La2Rh4Sb3As [P-4m2] by DFT-r2SCAN => lanthanum 5d density of states at the Fermi energy per eV per lanthanum atom 0.62, lanthanum 4f density of states at the Fermi energy per eV per lanthanum atom 0.098, rhodium 4d density of states at the Fermi energy per eV per rhodium atom 0.54, antimony 5s density of states at the Fermi energy per eV per antimony atom 0.032, antimony 5p density of states at the Fermi energy per eV per antimony atom 0.34, arsenic 4s density of states at the Fermi energy per eV per arsenic atom 0.071
Ti4GeC2Bi [P-6m2] by DFT-r2SCAN => titanium 3d density of states at the Fermi energy per eV per titanium atom 0.86, germanium 4s density of states at the Fermi energy per eV per germanium atom 0.024, germanium 4p density of states at the Fermi energy per eV per germanium atom 0.31, carbon 2p density of states at the Fermi energy per eV per carbon atom 0.055, bismuth 6s density of states at the Fermi energy per eV per bismuth atom 0.044, bismuth 6p density of states at the Fermi energy per eV per bismuth atom 0.32
SrMg8Zn4 [I4/mmm] by DFT-r2SCAN => strontium 4d density of states at the Fermi energy per eV per strontium atom 1.01, zinc 3d density of states at the Fermi energy per eV per zinc atom 0.005
La3Ga2Ge3 [Cmcm] by DFT-r2SCAN => lanthanum 5d density of states at the Fermi energy per eV per lanthanum atom 0.44, lanthanum 4f density of states at the Fermi energy per eV per lanthanum atom 0.065, gallium 4s density of states at the Fermi energy per eV per gallium atom 0.015, gallium 4p density of states at the Fermi energy per eV per gallium atom 0.20, germanium 4s density of states at the Fermi energy per eV per germanium atom 0.006, germanium 4p density of states at the Fermi energy per eV per germanium atom 0.15
La4SbSe3 [Cmmm] by r2SCAN+rVV10 => lanthanum 5d density of states at the Fermi energy per eV per lanthanum atom 0.69, lanthanum 4f density of states at the Fermi energy per eV per lanthanum atom 0.16, antimony 5s density of states at the Fermi energy per eV per antimony atom 0.001, antimony 5p density of states at the Fermi energy per eV per antimony atom 0.11, selenium 4p density of states at the Fermi energy per eV per selenium atom 0.053
Y6IrCu2 [Immm] by DFT-r2SCAN => yttrium 4d density of states at the Fermi energy per eV per yttrium atom 0.91, iridium 5d density of states at the Fermi energy per eV per iridium atom 0.20, copper 3d density of states at the Fermi energy per eV per copper atom 0.086
ScCu4Ga2 [R-3m] by DFT-r2SCAN => scandium 3d density of states at the Fermi energy per eV per scandium atom 1.01, copper 3d density of states at the Fermi energy per eV per copper atom 0.15, gallium 4s density of states at the Fermi energy per eV per gallium atom 0.033, gallium 4p density of states at the Fermi energy per eV per gallium atom 0.73
Lu6Ni2Ga [Immm] by DFT-r2SCAN => lutetium 5d density of states at the Fermi energy per eV per lutetium atom 0.71, lutetium 4f density of states at the Fermi energy per eV per lutetium atom 0.002, nickel 3d density of states at the Fermi energy per eV per nickel atom 0.36, gallium 4s density of states at the Fermi energy per eV per gallium atom 0.022, gallium 4p density of states at the Fermi energy per eV per gallium atom 0.24
Y4AgZn3 [R-3m] by DFT-r2SCAN => yttrium 4d density of states at the Fermi energy per eV per yttrium atom 1.09, silver 4d density of states at the Fermi energy per eV per silver atom 0.067, zinc 3d density of states at the Fermi energy per eV per zinc atom 0.017
Y6GaTe3Se2 [C2/m] by r2SCAN+rVV10 => yttrium 4d density of states at the Fermi energy per eV per yttrium atom 0.65, gallium 4s density of states at the Fermi energy per eV per gallium atom 0.005, gallium 4p density of states at the Fermi energy per eV per gallium atom 0.17, tellurium 5s density of states at the Fermi energy per eV per tellurium atom 0.004, tellurium 5p density of states at the Fermi energy per eV per tellurium atom 0.086, selenium 4p density of states at the Fermi energy per eV per selenium atom 0.052
Sr3Co2TiO9 [C2] by r2SCAN+U => strontium 4d density of states at the Fermi energy per eV per strontium atom 0.005, cobalt 3d density of states at the Fermi energy per eV per cobalt atom 0.058, titanium 3d density of states at the Fermi energy per eV per titanium atom 0.015, oxygen 2p density of states at the Fermi energy per eV per oxygen atom 0.13
CeRu3Si2 [P6/mmm] by DFT-r2SCAN => cerium 5d density of states at the Fermi energy per eV per cerium atom 0.59, cerium 4f density of states at the Fermi energy per eV per cerium atom 2.13, ruthenium 4d density of states at the Fermi energy per eV per ruthenium atom 0.66, silicon 3p density of states at the Fermi energy per eV per silicon atom 0.19